| Formula | System | Method | Calculated band gap E_g [eV] |
|---|---|---|---|
| PdPt | (101)-oriented film, about 14 Å thick ({111} on the underlying cubic axes) | DFT (PBEsol) | 0.00 |